Simulation summary

Task: estimate the r2SCAN result for the barium strontium calcium oxide Ba3Sr2CaO6 [C2/m, monoclinic] (evaluated at temperature T = 300 K).
Answer: lattice thermal conductivity along the a axis 2.3 W/(m·K), b-axis lattice thermal conductivity 2.0 W/(m·K) and lattice thermal conductivity κ_l in the c direction 2.4 W/(m·K)

Task: estimate the r2SCAN with spin–orbit coupling result for BaAgBi intermetallic [P6_3/mmc, hexagonal] (remark: The undoped crystal's own electrons and holes change the coefficient by 10 μV/K or more up to 10¹⁹ per cm³ at 300 K, up to 10¹⁹ at 600 K and up to 10²⁰ at 900 K, and the second set's often at heavier doping and lower temperature too. Those values, of which some even have their sign reversed, hang on the overlap, and on giving electrons and holes the same relaxation time. r2SCAN can close a real gap).
Answer: undoped Seebeck coefficient at 300 K in the density-of-states scattering model 26 μV K⁻¹, undoped Seebeck coefficient at 600 K in the density-of-states scattering model 37 μV K⁻¹ and undoped Seebeck coefficient at 900 K in the density-of-states scattering model 46 μV K⁻¹

Task: estimate the r2SCAN with spin–orbit coupling result for In3AlN4 [Cm] (remark: The undoped crystal's own electrons and holes change the coefficient by 10 μV/K or more up to 10¹⁹ per cm³ at 900 K, and the second set's often at heavier doping and lower temperature too. Those values, of which some even have their sign reversed, hang on the gap, and on giving electrons and holes the same relaxation time. r2SCAN usually makes a gap too narrow. HSE06 gives these bands a gap of 1.42 eV).
Answer: undoped electrical conductivity over relaxation time at 600 K 0.0042 ×10¹⁸ per Ω m s and undoped electrical conductivity over relaxation time at 900 K 0.087 ×10¹⁸ per Ω m s

Q: What does r2SCAN give for strontium nitride fluoride [Fd-3m, cubic] (evaluated at temperature T = 300 K)?
A: The lattice thermal conductivity is 2.1 W/(m·K), the lattice thermal conductivity κ_pure of isotopically pure material is 2.1 W/(m·K), the phonon thermal conductivity for a grain size of 100 nm is 1.6 W/(m·K), the phonon thermal diffusivity is 1.1 mm²/s, the C_V is 2.01 MJ/(m³ K) and the mode-heat-capacity-weighted average anharmonic linewidth as a percentage of frequency is 6.3.

Task: estimate the HSE06 result for InAsO4·H2O [P-1, triclinic].
Answer: ε_∞ 2.99, n 1.73, linear birefringence 0.033, electronic zero-frequency reflectivity R(0) 0.072 and optical polarizability 9.44 Å³ per formula unit

Q: What does r2SCAN+rVV10 give for 4H-lead iodide [P6_3mc, hexagonal]?
A: The root-mean-square displacement of lead along the c axis at 298 K is 0.204 Å, the u_rms of Pb perpendicular to c at 298 K is 0.158 Å, the root-mean-square displacement of iodine along the c axis at 298 K is 0.168 Å and the u_rms of I perpendicular to c at 298 K is 0.178 Å.

Task: estimate the r2SCAN result for Li4BH10N3 [I2_13, cubic].
Answer: ΔH_f -0.5 eV per atom

Q: What does HSE06 give for electrons in ZnSnP14 [Pnma]?
A: The thermopower at 600 K for a doping level of 1e+18 cm⁻³ is -693 μV K⁻¹, the thermopower at 600 K for a doping level of 1e+19 cm⁻³ is -495 μV K⁻¹, the thermopower at 600 K for a doping level of 1e+20 cm⁻³ is -297 μV K⁻¹ and the thermopower at 600 K for a doping level of 1e+21 cm⁻³ is -110 μV K⁻¹.